PET-OMat-S (machine-learned potential) gives Y3P2Bi (P-3m1) a lowest optical phonon at the zone centre (negative if imaginary) of 43.45 cm⁻¹.
MACE-MPA-0 (machine-learned potential) predicts that rhombohedral ZrTa3C3Si (R3m) has a lowest optical phonon at the zone centre (negative if imaginary) of 62.38 cm⁻¹.
Stillinger-Weber (force field) gives rhombohedral Cd3Hg4STe6 (R3m) a lowest optical phonon at the zone centre (negative if imaginary) of 18.74 cm⁻¹.
DFT (PBEsol) gives LiCu3ZrTe4 (P-43m) a lowest optical phonon at the zone centre (negative if imaginary) of 58.46 cm⁻¹, a mean electronic relative permittivity of 8.762, an onset of strong absorption (10 per μm) of 1.978 eV, a reflectance at 589 nm of 40.11 %, a refractive index at 589 nm of 4.288 and an extinction coefficient at 589 nm of 0.822.
DFT (PBEsol) predicts that triclinic Pd4Ge (P-1) has a lowest optical phonon at the zone centre (negative if imaginary) of 69.75 cm⁻¹.